{"compound": "RhAl", "space_group": "Pm-3m, cubic", "system": "Au diffusion via vacancies, Al-site substitutional–vacancy pair, vacancy also on the Al site", "method": "RPBE on r2SCAN geometries", "remark": "not checked against measurements", "vacancy–solute binding energy, positive for attraction [eV]": -0.11}